Relaxed structures from a DFT study of interstitial Cr in Ga3AlP4 (P-43m)

They can include metastable forms and reference structures, such as a clean host or a free molecule. Learned potentials proposed many of the starting structures, and made any amorphous part.

A periodic cell (Al6CrGa18P24, net moment 4 μB), relaxed in HSE06:
49
Lattice="-5.4595 -5.4595 5.4595 -5.4595 5.4595 5.4595 -5.4595 0 -10.9189" pbc="T T T"
P -6.818 1.332 -6.833
Ga -8.188 -2.689 -5.461
Al -5.446 0.001 -5.455
Ga -8.188 2.626 -5.461
P -9.611 -4.058 -4.055
P -6.81 -1.358 -4.092
P -9.558 1.332 -4.086
Ga -10.874 2.76 -2.78
Ga -10.961 -2.698 -2.681
Ga -5.448 -2.718 -2.733
Ga -8.175 -0.003 -2.722
Ga -2.728 -0.009 -2.733
Ga -5.412 2.691 -2.689
P -6.806 -4.077 -1.362
P -9.54 -1.369 -1.361
P -4.092 -1.355 -1.366
P -12.225 1.402 -1.407
P -6.821 1.356 -1.356
P -9.548 4.093 -1.359
Ga -8.181 -2.726 0.005
Cr -13.643 -0.004 -0.002
Al -10.858 0.013 0.009
Al -5.457 -0.011 -0.002
Al -0.056 0.014 -0.012
Ga -8.181 2.732 -0.004
P -9.54 -4.102 1.356
P -12.242 -1.421 1.383
P -6.822 -1.356 1.363
P -9.539 1.378 1.374
P -4.09 1.356 1.35
P -6.826 4.11 1.35
Ga -5.464 -2.718 2.727
Ga -8.185 -0.009 2.728
Ga -2.737 -0.004 2.717
Ga -5.5 2.691 2.683
Ga -13.635 0.017 2.781
P -6.832 -4.082 4.079
P -4.104 -1.358 4.088
P -9.548 -1.348 4.107
P -6.83 1.357 4.097
P -4.131 4.041 4.073
Ga -8.19 2.734 5.448
Ga -8.191 -2.727 5.456
Al -10.917 0.003 5.458
Al -5.468 0.001 5.452
P -6.825 -1.368 6.813
P -9.565 1.383 6.815
P -6.832 4.09 6.816
Ga -8.197 0.017 8.132

A periodic cell (Al6CrGa18P24, charge -1, net moment 3 μB), relaxed in HSE06:
49
Lattice="-5.4595 -5.4595 5.4595 -5.4595 5.4595 5.4595 -5.4595 0 -10.9189" pbc="T T T"
P -6.82 1.338 -6.834
Ga -8.186 -2.665 -5.463
Al -5.455 -0.003 -5.46
Ga -8.185 2.659 -5.464
P -9.601 -4.057 -4.06
P -6.805 -1.357 -4.089
P -9.553 1.34 -4.089
Ga -10.883 2.767 -2.777
Ga -10.95 -2.692 -2.686
Ga -8.179 -0.009 -2.727
Ga -2.728 -0.002 -2.739
Ga -5.419 2.684 -2.688
P -6.805 -4.081 -1.363
P -9.537 -1.364 -1.354
P -4.091 -1.356 -1.368
P -12.231 1.404 -1.405
P -9.552 4.092 -1.357
P -6.829 1.354 -1.349
Ga -8.177 -2.731 0.003
Cr -13.643 0.003 -0.004
Al -10.871 0.001 0.005
Al -5.456 -0.008 -0.002
Al -0.046 0.004 -0.008
Ga -8.184 2.732 0.002
P -4.082 1.354 1.345
P -9.546 -4.102 1.351
P -12.235 -1.41 1.398
P -6.823 -1.357 1.364
P -1.376 -1.365 1.352
P -9.541 1.371 1.37
P -6.821 4.107 1.352
Ga -5.465 -2.726 2.727
Ga -8.185 0 2.732
Ga -2.736 -0.011 2.722
Ga -10.905 2.733 2.727
Ga -5.493 2.684 2.682
Ga -13.637 0.001 2.78
P -6.832 -4.088 4.083
P -9.551 -1.352 4.1
P -4.109 -1.356 4.086
P -6.825 1.358 4.104
P -4.143 4.05 4.063
Ga -8.194 2.728 5.45
Ga -8.189 -2.727 5.451
Al -10.915 0.005 5.457
Al -5.46 -0.002 5.459
P -6.823 -1.368 6.814
P -9.566 1.379 6.818
Ga -8.196 -0.001 8.137

A periodic cell (Al6CrGa18P24, charge +4, net moment 2 μB), relaxed in HSE06:
49
Lattice="-5.4595 -5.4595 5.4595 -5.4595 5.4595 5.4595 -5.4595 0 -10.9189" pbc="T T T"
P -6.789 1.326 -6.865
Ga -8.171 -2.542 -5.478
Ga -8.173 2.578 -5.473
Al -5.444 0.017 -5.446
P -9.516 -4.116 -4.132
P -6.779 -1.344 -4.079
P -9.559 1.325 -4.083
Ga -10.801 2.852 -2.844
Ga -8.137 0.017 -2.735
Ga -2.743 0.002 -2.734
Ga -11 -2.611 -2.649
Ga -5.316 2.639 -2.633
P -6.78 -4.064 -1.358
P -9.473 -1.382 -1.396
P -4.098 -1.344 -1.382
P -12.29 1.348 -1.353
P -6.819 1.389 -1.373
P -14.971 -1.326 -1.339
P -9.553 4.08 -1.316
Ga -8.137 -2.719 0.016
Cr -13.635 0.022 -0.019
Al -10.737 0.012 -0.017
Al -5.445 0.01 -0.016
Al -0.154 0.011 -0.01
Ga -8.147 2.727 0.015
P -9.527 -4.079 1.324
P -12.301 -1.324 1.314
P -4.068 1.387 1.341
P -1.417 -1.384 1.37
P -6.792 -1.344 1.35
P -9.508 1.387 1.38
P -6.818 4.144 1.355
Ga -5.569 2.638 2.601
Ga -5.463 -2.721 2.706
Ga -8.143 0 2.708
Ga -2.753 0.017 2.707
Ga -10.886 2.735 2.724
Ga -13.633 0.013 2.887
P -6.838 -4.07 4.051
P -9.533 -1.314 4.078
P -4.111 -1.342 4.053
P -6.821 1.385 4.105
Ga -8.2 -2.73 5.413
Al -10.906 0.004 5.446
Al -5.448 0.018 5.417
Ga -8.213 2.741 5.414
P -6.797 -1.379 6.75
P -9.57 1.395 6.789
Ga -8.172 0.019 8.003

A periodic cell (Al6CrGa18P24, charge -2, net moment 4 μB), relaxed in HSE06:
49
Lattice="-5.4595 -5.4595 5.4595 -5.4595 5.4595 5.4595 -5.4595 0 -10.9189" pbc="T T T"
P -6.816 1.338 -6.835
Ga -8.184 -2.655 -5.464
Al -10.919 -0.003 -5.455
Al -5.456 -0.004 -5.465
Ga -8.184 2.672 -5.464
P -9.601 -4.043 -4.061
P -6.804 -1.348 -4.086
P -9.553 1.339 -4.092
P -4.08 1.349 -4.103
Ga -10.874 2.787 -2.783
Ga -10.957 -2.672 -2.682
Ga -8.186 -0.011 -2.727
Ga -2.721 -0.001 -2.733
Ga -5.412 2.667 -2.681
P -6.806 -4.081 -1.36
P -4.092 -1.363 -1.368
P -12.227 1.417 -1.408
P -9.546 4.104 -1.358
P -9.541 -1.36 -1.348
P -6.826 1.348 -1.349
Ga -8.179 -2.737 0.007
Cr -13.641 0.01 -0.005
Al -10.883 0.003 0.002
Al -5.456 -0.005 -0.003
Al -0.032 0.005 -0.003
Ga -8.184 2.723 -0.003
P -1.374 -1.36 1.346
P -4.087 1.348 1.345
P -6.821 4.094 1.349
P -12.23 -1.417 1.396
P -6.819 -1.363 1.362
P -9.547 1.373 1.371
Ga -5.466 -2.731 2.726
Ga -8.19 0 2.726
Ga -2.727 -0.013 2.723
Ga -10.907 2.728 2.729
Ga -5.501 2.666 2.678
Ga -13.635 0.004 2.764
P -6.827 -4.087 4.086
P -9.55 -1.364 4.105
P -4.111 -1.348 4.084
P -6.834 1.349 4.101
P -4.146 4.045 4.064
Ga -8.195 2.723 5.447
Ga -8.19 -2.736 5.456
Al -10.917 0.004 5.457
P -6.829 -1.356 6.816
P -9.57 1.379 6.815
Ga -8.198 0.004 8.149

A periodic cell (Al6CrGa18P24, charge +6), relaxed in HSE06:
49
Lattice="-5.4595 -5.4595 5.4595 -5.4595 5.4595 5.4595 -5.4595 0 -10.9189" pbc="T T T"
P -6.804 1.305 -6.858
Ga -8.188 -2.506 -5.461
Ga -8.187 2.541 -5.464
Al -5.456 0.017 -5.424
P -9.458 -4.194 -4.183
P -6.781 -1.354 -4.061
P -9.569 1.305 -4.066
Ga -10.749 2.916 -2.912
Ga -8.134 0.01 -2.719
Ga -2.753 -0.023 -2.719
Ga -11.073 -2.551 -2.562
Ga -5.232 2.54 -2.53
P -9.471 -1.39 -1.383
P -4.107 -1.361 -1.374
P -6.832 1.373 -1.352
P -6.773 -4.063 -1.342
P -14.919 -1.273 -1.269
P -12.378 1.271 -1.276
P -9.58 4.071 -1.305
Ga -8.139 -2.731 0.037
Cr -13.645 0.019 -0.003
Al -10.708 -0.002 0.013
Al -5.458 -0.024 -0.004
Al -0.206 -0.004 -0.018
Ga -8.163 2.715 0.017
P -9.523 -4.095 1.332
P -12.38 -1.271 1.269
P -4.08 1.371 1.344
P -6.805 -1.362 1.37
P -1.444 -1.393 1.383
P -9.516 1.39 1.402
P -6.843 4.135 1.353
Ga -5.676 2.54 2.524
Ga -5.482 -2.732 2.717
Ga -8.158 -0.024 2.715
Ga -2.78 0.01 2.717
Ga -10.89 2.728 2.737
Ga -13.621 -0.005 2.946
P -6.855 -4.071 4.053
P -4.134 -1.353 4.058
P -9.529 -1.324 4.105
P -6.847 1.367 4.123
Ga -8.207 -2.744 5.436
Al -5.46 0.017 5.421
Ga -8.233 2.727 5.416
Al -10.917 -0.021 5.457
P -6.798 -1.386 6.762
P -9.599 1.396 6.797
Ga -8.213 -0.006 7.97

A periodic cell (Al6CrGa18P24, charge +5, net moment 1 μB), relaxed in HSE06:
49
Lattice="-5.4595 -5.4595 5.4595 -5.4595 5.4595 5.4595 -5.4595 0 -10.9189" pbc="T T T"
P -6.786 1.331 -6.866
Ga -8.172 -2.534 -5.479
Ga -8.171 2.583 -5.473
Al -5.442 0.02 -5.448
P -9.516 -4.13 -4.144
P -6.767 -1.352 -4.078
P -9.563 1.331 -4.084
Ga -10.794 2.87 -2.867
Ga -8.132 0.02 -2.745
Ga -2.747 -0.003 -2.73
Ga -11.004 -2.594 -2.627
Ga -5.292 2.62 -2.617
P -9.453 -1.381 -1.403
P -4.098 -1.34 -1.374
P -6.822 1.39 -1.38
P -14.98 -1.313 -1.327
P -12.291 1.335 -1.338
P -9.558 4.08 -1.325
Ga -8.135 -2.723 0.014
Cr -13.639 0.026 -0.019
Al -10.717 0.006 -0.022
Al -5.447 0.017 -0.015
Al -0.176 0.006 -0.004
Ga -8.139 2.73 0.012
P -9.523 -4.081 1.323
P -12.297 -1.313 1.3
P -6.793 -1.342 1.345
P -4.065 1.388 1.345
P -1.435 -1.384 1.378
P -9.503 1.392 1.374
P -6.82 4.147 1.357
Ga -5.59 2.619 2.584
Ga -5.48 -2.72 2.707
Ga -8.139 0 2.701
Ga -2.76 0.021 2.715
Ga -10.868 2.738 2.723
Ga -13.609 -0.005 2.894
P -6.844 -4.066 4.057
P -9.527 -1.311 4.076
P -4.122 -1.349 4.053
P -12.225 1.401 4.096
P -6.824 1.384 4.11
Ga -8.207 -2.728 5.418
Al -10.904 -0.011 5.446
Al -5.449 0.021 5.418
Ga -8.214 2.739 5.417
P -6.792 -1.378 6.758
P -9.583 1.403 6.796
Ga -8.194 0.001 7.997

A periodic cell (Al6CrGa18P24, charge +6, net moment 4 μB), relaxed in HSE06:
49
Lattice="-5.4595 -5.4595 5.4595 -5.4595 5.4595 5.4595 -5.4595 0 -10.9189" pbc="T T T"
P -6.804 1.323 -6.858
Ga -8.178 -2.572 -5.465
Al -5.456 -0.006 -5.453
Ga -8.186 2.568 -5.463
P -9.531 -4.13 -4.121
P -6.793 -1.339 -4.068
P -9.564 1.313 -4.073
Ga -10.823 2.806 -2.829
Ga -8.152 -0.002 -2.722
Ga -2.753 0.011 -2.742
Ga -10.995 -2.648 -2.645
Ga -5.352 2.656 -2.635
P -9.494 -1.389 -1.386
P -4.115 -1.362 -1.356
P -6.842 1.383 -1.361
P -6.8 -4.082 -1.348
P -14.982 -1.34 -1.331
P -12.298 1.335 -1.34
P -9.574 4.063 -1.319
Ga -8.143 -2.73 0.009
Cr -13.647 0.01 -0.006
Al -10.755 -0.008 0.003
Al -5.456 0.023 -0.005
Al -0.158 -0.01 0.001
Ga -8.166 2.719 0.02
P -9.556 -4.073 1.34
P -12.317 -1.342 1.33
P -6.816 -1.366 1.372
P -1.423 -1.402 1.384
P -9.52 1.377 1.402
P -4.084 1.384 1.365
P -6.847 4.127 1.367
Ga -5.564 2.656 2.634
Ga -5.449 -2.739 2.721
Ga -8.153 0.001 2.724
Ga -2.753 -0.008 2.716
Ga -10.909 2.725 2.715
Ga -13.651 -0.005 2.886
P -6.86 -4.083 4.071
P -9.541 -1.333 4.105
P -4.12 -1.346 4.07
P -6.821 1.375 4.126
Ga -8.198 -2.735 5.431
Al -5.455 -0.005 5.44
Ga -8.223 2.72 5.424
Al -10.915 0.001 5.454
P -6.801 -1.393 6.774
P -9.581 1.376 6.807
Ga -8.177 -0.004 8.024

A periodic cell (Al6CrGa18P24, charge -1, net moment 5 μB), relaxed in HSE06:
49
Lattice="-5.4595 -5.4595 5.4595 -5.4595 5.4595 5.4595 -5.4595 0 -10.9189" pbc="T T T"
P -6.815 1.333 -6.837
Ga -8.187 -2.679 -5.462
Al -5.448 0 -5.463
Ga -8.186 2.633 -5.462
P -9.61 -4.046 -4.055
P -6.807 -1.351 -4.091
P -9.558 1.331 -4.086
P -4.076 1.35 -4.101
Ga -10.868 2.781 -2.787
Ga -10.964 -2.677 -2.677
Ga -8.181 -0.007 -2.722
Ga -2.722 -0.007 -2.732
Ga -5.41 2.671 -2.684
P -6.804 -4.076 -1.36
P -9.541 -1.362 -1.352
P -4.091 -1.36 -1.367
P -6.822 1.349 -1.351
P -12.222 1.414 -1.41
P -9.543 4.104 -1.363
Ga -8.181 -2.732 0.007
Cr -13.642 0.003 -0.004
Al -10.87 0.014 0.007
Al -5.457 -0.01 -0.002
Al -0.043 0.014 -0.01
Ga -8.181 2.728 -0.006
P -1.372 -1.363 1.348
P -4.09 1.349 1.347
P -6.822 4.097 1.349
P -12.238 -1.427 1.382
P -6.823 -1.36 1.363
P -9.543 1.378 1.374
Ga -5.466 -2.722 2.727
Ga -8.191 -0.006 2.728
Ga -2.731 -0.008 2.718
Ga -10.907 2.737 2.727
Ga -5.501 2.672 2.679
Ga -13.631 0.019 2.768
P -6.829 -4.082 4.082
P -9.552 -1.361 4.107
P -4.107 -1.35 4.087
P -6.836 1.35 4.098
P -4.135 4.034 4.074
Ga -8.191 2.728 5.447
Ga -8.192 -2.732 5.459
Al -10.917 0.002 5.458
Al -5.466 0 5.46
P -6.83 -1.357 6.818
P -9.57 1.385 6.815
Ga -8.201 0.019 8.143

A periodic cell (Al6CrGa18P24, charge +3, net moment 3 μB), relaxed in DD-RSH-CAM with forces of up to 0.13 eV/Å left:
49
Lattice="-5.4595 -5.4595 5.4595 -5.4595 5.4595 5.4595 -5.4595 0 -10.9189" pbc="T T T"
P -6.689 -1.258 -9.414
Ga -8.185 0.035 -8.125
P -6.8 1.378 -6.785
P -9.55 4.094 -6.803
Ga -8.21 -2.756 -5.467
Al -10.925 -0.041 -5.414
Al -5.42 0.036 -5.45
Ga -8.186 2.716 -5.441
P -6.911 -1.261 -4.173
P -9.572 1.363 -4.096
P -9.502 -4.097 -4.032
P -12.236 -1.394 -4.048
P -4.072 1.357 -4.038
Ga -5.624 -2.586 -2.855
Ga -10.876 -2.745 -2.676
Ga -13.582 -0.051 -2.697
Ga -8.219 0.037 -2.691
Ga -2.723 -0.003 -2.67
Ga -10.854 2.708 -2.657
P -4.075 -1.464 -1.328
P -9.521 -1.362 -1.312
P -12.253 1.355 -1.325
P -6.793 1.352 -1.329
P -9.508 4.097 -1.294
Ga -8.182 -2.769 0.016
Al -16.308 0.036 0.027
Al -10.927 -0.041 0.046
Al -5.417 -0.001 0.004
Ga -8.18 2.688 0.035
P -6.703 -1.469 1.292
P -12.274 -1.393 1.381
P -4.078 1.357 1.371
P -9.564 1.342 1.475
P -6.894 3.991 1.497
Ga -8.027 -0.18 2.61
Ga -10.923 -2.717 2.745
Ga -13.605 -0.051 2.744
Ga -5.422 -2.774 2.763
Ga -5.423 2.694 2.777
P -6.807 -4.109 4.133
P -4.103 -1.363 4.103
P -9.543 -1.295 4.141
P -12.174 1.33 4.132
P -6.88 1.342 4.136
Cr -9.524 1.365 4.122
Ga -8.14 -2.717 5.514
Al -11.035 -0.16 5.648
Ga -7.992 2.875 5.665
P -9.508 1.332 6.776

A periodic cell (Al6CrGa18P24, charge +2, net moment 4 μB), relaxed in DD-RSH-CAM:
49
Lattice="-5.4595 -5.4595 5.4595 -5.4595 5.4595 5.4595 -5.4595 0 -10.9189" pbc="T T T"
P -6.807 1.341 -6.844
Ga -8.169 -2.606 -5.481
Al -5.449 0.014 -5.459
Ga -8.173 2.655 -5.478
P -9.599 -4.068 -4.076
P -6.788 -1.346 -4.091
P -9.54 1.342 -4.109
Ga -2.733 0.002 -2.751
Ga -10.836 2.794 -2.823
Ga -10.967 -2.665 -2.672
Ga -8.15 0.015 -2.737
Ga -5.364 2.679 -2.68
P -6.785 -4.065 -1.361
P -9.503 -1.364 -1.38
P -4.09 -1.343 -1.378
P -12.217 1.396 -1.413
P -6.808 1.375 -1.367
P -9.557 4.091 -1.342
Ga -8.153 -2.717 0.006
Al -10.778 0.021 -0.004
Al -5.444 0.008 -0.015
Al -0.109 0.017 -0.023
Cr -13.62 0.06 -0.004
Ga -8.156 2.737 -0.002
P -9.534 -4.09 1.328
P -6.797 -1.343 1.348
P -4.08 1.373 1.336
P -6.813 4.126 1.343
P -12.221 -1.375 1.377
P -1.387 -1.367 1.355
P -9.51 1.387 1.375
Ga -5.458 -2.72 2.707
Ga -8.153 0.003 2.72
Ga -2.743 0.012 2.708
Ga -10.888 2.742 2.721
Ga -5.512 2.686 2.653
Ga -13.606 -0.011 2.839
P -6.837 -4.074 4.055
P -9.535 -1.329 4.088
P -4.108 -1.343 4.066
P -6.813 1.374 4.099
P -4.136 4.087 4.06
Ga -8.192 -2.725 5.429
Al -10.906 0.007 5.445
Al -5.449 0.015 5.432
Ga -8.197 2.741 5.424
P -6.798 -1.369 6.776
P -9.563 1.39 6.79
Ga -8.2 -0.007 8.057

A periodic cell (Al6CrGa18P24, charge +1, net moment 5 μB), relaxed in DD-RSH-CAM:
49
Lattice="-5.4595 -5.4595 5.4595 -5.4595 5.4595 5.4595 -5.4595 0 -10.9189" pbc="T T T"
P -6.805 1.35 -6.841
Ga -8.174 -2.643 -5.474
Al -5.439 0.016 -5.466
Ga -8.174 2.671 -5.475
P -9.598 -4.041 -4.066
P -6.791 -1.339 -4.101
P -9.544 1.35 -4.106
Ga -10.855 2.796 -2.799
Ga -10.953 -2.663 -2.688
Ga -8.161 0.012 -2.737
Ga -2.716 0.001 -2.747
Ga -5.388 2.685 -2.689
P -9.519 -1.352 -1.37
P -4.083 -1.348 -1.38
P -12.209 1.419 -1.422
P -6.805 1.362 -1.361
P -9.543 4.107 -1.359
Ga -8.162 -2.72 -0.003
Cr -13.632 0.017 -0.015
Al -10.833 0.02 -0.008
Al -5.444 -0.005 -0.014
Al -0.057 0.021 -0.02
Ga -8.169 2.735 -0.014
P -9.528 -4.095 1.342
P -1.369 -1.353 1.342
P -4.083 1.363 1.332
P -6.813 4.114 1.334
P -12.209 -1.394 1.391
P -6.806 -1.349 1.351
P -9.526 1.384 1.364
Ga -5.452 -2.715 2.712
Ga -8.173 0.001 2.718
Ga -2.728 0.011 2.707
Ga -10.896 2.744 2.717
Ga -5.501 2.685 2.659
Ga -13.625 0.018 2.787
P -4.139 4.066 4.04
P -6.822 -4.076 4.066
P -9.536 -1.345 4.096
P -4.098 -1.339 4.073
P -12.248 1.387 4.095
P -6.819 1.365 4.089
Ga -8.18 -2.724 5.442
Al -10.904 0.009 5.446
Al -5.45 0.015 5.438
Ga -8.186 2.74 5.432
P -6.806 -1.353 6.79
P -9.559 1.388 6.796
Ga -8.183 0.018 8.102

A periodic cell (Al6CrGa18P24, net moment 4 μB), relaxed in DD-RSH-CAM:
49
Lattice="-5.4595 -5.4595 5.4595 -5.4595 5.4595 5.4595 -5.4595 0 -10.9189" pbc="T T T"
P -6.815 1.328 -6.829
Ga -8.188 -2.682 -5.461
Al -5.445 0.003 -5.451
Ga -8.188 2.627 -5.461
P -9.617 -4.056 -4.054
P -6.806 -1.354 -4.093
P -9.561 1.328 -4.09
Ga -10.87 2.764 -2.783
Ga -10.964 -2.695 -2.678
Ga -5.448 -2.717 -2.732
Ga -8.173 0 -2.722
Ga -2.728 -0.013 -2.732
Ga -5.406 2.686 -2.683
P -6.8 -4.079 -1.357
P -9.538 -1.366 -1.36
P -4.095 -1.354 -1.362
P -12.219 1.404 -1.408
P -6.817 1.353 -1.351
P -9.553 4.094 -1.352
Ga -8.181 -2.726 0.005
Cr -13.644 -0.004 -0.002
Al -10.851 0.013 0.009
Al -5.457 -0.015 -0.002
Al -0.063 0.014 -0.012
Ga -8.182 2.731 -0.004
P -4.093 1.352 1.344
P -6.825 4.111 1.347
P -9.539 -4.106 1.355
P -12.23 -1.42 1.39
P -6.82 -1.355 1.36
P -1.374 -1.366 1.356
P -9.54 1.376 1.375
Ga -5.464 -2.717 2.726
Ga -8.186 -0.013 2.727
Ga -2.74 -0.001 2.717
Ga -5.505 2.686 2.677
Ga -13.635 0.016 2.789
P -6.83 -4.084 4.078
P -4.108 -1.353 4.088
P -9.55 -1.347 4.11
P -6.831 1.354 4.098
P -4.143 4.042 4.066
Al -5.469 0.003 5.448
Ga -8.19 2.733 5.448
Ga -8.19 -2.728 5.455
Al -10.917 -0.001 5.458
P -6.819 -1.366 6.807
P -9.57 1.381 6.81
Ga -8.196 0.016 8.124

A periodic cell (Al6CrGa18P24, charge -1, net moment 3 μB), relaxed in DD-RSH-CAM:
49
Lattice="-5.4595 -5.4595 5.4595 -5.4595 5.4595 5.4595 -5.4595 0 -10.9189" pbc="T T T"
P -6.816 1.333 -6.831
Ga -8.186 -2.661 -5.463
Al -5.454 -0.002 -5.457
Ga -8.185 2.655 -5.463
P -9.61 -4.055 -4.055
P -6.802 -1.354 -4.09
P -9.557 1.336 -4.091
P -4.087 1.354 -4.109
Ga -10.877 2.775 -2.782
Ga -10.955 -2.685 -2.681
Ga -8.177 -0.008 -2.726
Ga -2.728 -0.005 -2.737
Ga -5.412 2.677 -2.681
P -6.8 -4.082 -1.357
P -9.536 -1.361 -1.352
P -4.094 -1.354 -1.365
P -12.222 1.405 -1.409
P -9.555 4.095 -1.35
P -6.826 1.35 -1.345
Ga -8.177 -2.731 0.006
Cr -13.643 0.003 -0.004
Al -10.863 0.004 0.006
Al -5.457 -0.009 -0.002
Al -0.054 0.006 -0.009
Ga -8.182 2.731 0.002
P -1.377 -1.362 1.349
P -4.085 1.35 1.341
P -6.819 4.11 1.35
P -12.225 -1.413 1.401
P -6.82 -1.354 1.361
P -9.541 1.371 1.371
Ga -5.466 -2.726 2.725
Ga -8.184 -0.003 2.731
Ga -2.737 -0.01 2.722
Ga -10.904 2.733 2.729
Ga -5.499 2.677 2.675
Ga -13.636 0.001 2.788
P -6.831 -4.088 4.082
P -4.113 -1.354 4.088
P -9.553 -1.349 4.103
P -6.825 1.354 4.105
P -4.153 4.048 4.059
Ga -8.19 -2.728 5.45
Ga -8.195 2.728 5.447
Al -10.915 0.004 5.457
Al -5.461 -0.001 5.456
P -6.82 -1.366 6.807
P -9.571 1.378 6.812
Ga -8.197 0 8.128

A periodic cell (Al6CrGa18P24, charge +4, net moment 2 μB), relaxed in DD-RSH-CAM:
49
Lattice="-5.4595 -5.4595 5.4595 -5.4595 5.4595 5.4595 -5.4595 0 -10.9189" pbc="T T T"
P -6.787 1.325 -6.863
Ga -8.171 -2.55 -5.478
Ga -8.173 2.581 -5.473
Al -5.446 0.018 -5.447
P -9.536 -4.107 -4.123
P -6.776 -1.341 -4.083
P -9.562 1.324 -4.085
Ga -10.803 2.852 -2.843
Ga -10.997 -2.612 -2.651
Ga -8.137 0.016 -2.735
Ga -2.745 0.003 -2.737
Ga -5.313 2.637 -2.629
P -9.475 -1.377 -1.393
P -14.998 -1.339 -1.354
P -4.099 -1.341 -1.38
P -12.27 1.356 -1.362
P -6.816 1.384 -1.367
P -9.558 4.084 -1.313
Ga -8.135 -2.718 0.011
Cr -13.636 0.016 -0.019
Al -10.737 0.012 -0.018
Al -5.445 0.008 -0.016
Al -0.154 0.012 -0.007
Ga -8.15 2.729 0.013
P -9.53 -4.079 1.318
P -12.276 -1.337 1.329
P -6.79 -1.341 1.349
P -4.071 1.383 1.335
P -6.816 4.15 1.35
P -1.415 -1.38 1.367
P -9.51 1.385 1.38
Ga -5.572 2.636 2.596
Ga -5.462 -2.72 2.706
Ga -8.141 0.001 2.71
Ga -2.753 0.017 2.707
Ga -10.887 2.736 2.723
Ga -13.636 0.012 2.882
P -6.835 -4.073 4.052
P -9.536 -1.309 4.083
P -4.113 -1.339 4.057
P -12.237 1.391 4.101
P -6.818 1.384 4.112
Ga -8.196 -2.729 5.415
Al -10.906 0.008 5.446
Al -5.446 0.017 5.419
Ga -8.214 2.741 5.418
P -6.792 -1.375 6.747
P -9.573 1.391 6.79
Ga -8.169 0.018 8.007

A periodic cell (Al6CrGa18P24, charge -2, net moment 4 μB), relaxed in DD-RSH-CAM:
49
Lattice="-5.4595 -5.4595 5.4595 -5.4595 5.4595 5.4595 -5.4595 0 -10.9189" pbc="T T T"
P -6.812 1.335 -6.833
Ga -8.184 -2.652 -5.464
Al -10.918 -0.004 -5.457
Al -5.456 -0.004 -5.463
Ga -8.184 2.668 -5.465
P -9.61 -4.042 -4.056
P -6.8 -1.348 -4.087
P -9.557 1.336 -4.094
P -4.082 1.346 -4.106
Ga -10.868 2.795 -2.788
Ga -10.962 -2.663 -2.678
Ga -8.185 -0.011 -2.727
Ga -2.722 -0.001 -2.733
Ga -5.405 2.66 -2.675
P -6.803 -4.081 -1.354
P -4.095 -1.358 -1.365
P -12.218 1.417 -1.413
P -9.539 -1.358 -1.344
P -6.825 1.345 -1.346
P -9.548 4.105 -1.35
Ga -8.176 -2.737 0.011
Cr -13.642 0.008 -0.005
Al -10.875 0.004 0.002
Al -5.456 -0.004 -0.003
Al -0.04 0.005 -0.003
Ga -8.18 2.722 0
P -1.376 -1.359 1.343
P -4.089 1.344 1.343
P -6.819 4.099 1.348
P -12.22 -1.418 1.401
P -6.816 -1.358 1.359
P -9.548 1.372 1.371
Ga -5.469 -2.731 2.723
Ga -8.189 0 2.726
Ga -2.729 -0.013 2.723
Ga -10.905 2.728 2.733
Ga -5.507 2.66 2.672
Ga -13.635 0.003 2.773
P -6.826 -4.088 4.087
P -9.552 -1.358 4.106
P -4.116 -1.348 4.085
P -6.832 1.346 4.105
P -4.157 4.043 4.059
Ga -8.197 2.723 5.443
Ga -8.194 -2.737 5.452
Al -10.917 0.005 5.457
P -6.828 -1.356 6.807
P -9.574 1.379 6.81
Ga -8.199 0.003 8.139

A periodic cell (Al6CrGa18P24, charge +6), relaxed in DD-RSH-CAM:
49
Lattice="-5.4595 -5.4595 5.4595 -5.4595 5.4595 5.4595 -5.4595 0 -10.9189" pbc="T T T"
P -6.799 1.295 -6.859
Ga -8.188 -2.511 -5.461
Ga -8.187 2.526 -5.464
Al -5.46 0.014 -5.423
P -9.461 -4.207 -4.19
P -6.779 -1.354 -4.063
P -9.574 1.295 -4.064
Ga -10.751 2.911 -2.908
Ga -8.131 0.01 -2.719
Ga -2.762 -0.018 -2.719
Ga -11.071 -2.555 -2.566
Ga -5.236 2.551 -2.535
P -9.469 -1.391 -1.383
P -4.116 -1.356 -1.372
P -6.773 -4.067 -1.337
P -14.917 -1.27 -1.26
P -12.376 1.256 -1.268
P -6.831 1.377 -1.349
P -9.587 4.069 -1.293
Ga -8.136 -2.729 0.038
Cr -13.646 0.013 -0.003
Al -10.702 -0.004 0.012
Al -5.458 -0.016 -0.005
Al -0.213 -0.005 -0.016
Ga -8.161 2.718 0.024
P -9.533 -4.092 1.323
P -12.383 -1.268 1.261
P -4.081 1.374 1.341
P -6.796 -1.356 1.366
P -1.446 -1.394 1.383
P -9.515 1.384 1.401
P -6.838 4.149 1.353
Ga -5.672 2.55 2.527
Ga -5.479 -2.735 2.716
Ga -8.148 -0.019 2.715
Ga -2.783 0.01 2.717
Ga -10.892 2.724 2.737
Ga -13.628 -0.004 2.95
P -6.856 -4.075 4.054
P -4.137 -1.353 4.061
P -9.534 -1.31 4.104
P -6.837 1.369 4.131
Ga -8.208 -2.741 5.43
Al -5.456 0.014 5.42
Ga -8.236 2.73 5.415
Al -10.916 -0.013 5.457
P -6.791 -1.387 6.751
P -9.599 1.392 6.791
Ga -8.206 -0.004 7.965
